Computed values

r²SCAN+D3(BJ)-ATM run on SrAg2GaSi (C2) finished: theoretical band gap Eg = 0.00 eV
PET-OMat-S (machine-learned potential) run on Ba2Mn2FeCoP4 (C222) finished: K0 = 69 GPa
GAM run on Hf5S (C2/m) finished: heat of formation = -0.08 eV per atom
r²SCAN+D3(BJ) run on TiPtSSe3 (Pm), -0.75% biaxial strain in the (100) plane finished: maximum first-shell bond length around titanium = 2.652 angstrom, lattice strain perpendicular to the (100) planes = 0.747 %
PBEsol run on Ru2Pt (P6_3/mmc) finished: ρ0λ along c = 5.458 10⁻¹⁶ Ω m²
HSE06 run on NaScOsH6 (F-43m) finished: lowest optical phonon frequency at Γ (imaginary shown as negative) = 164.2 1/cm
r2SCAN run on Au2HfCl2Br4 (C2/m) finished: harmonic mean of the directional hole effective masses = 2.997 m_0
PBEsol run on SrSe2 (C2/m) (remark: doubtful: the k-mesh, or the interpolation on it, may be too coarse; without LO-TO splitting) finished: ω_max(Γ) = 169 1/cm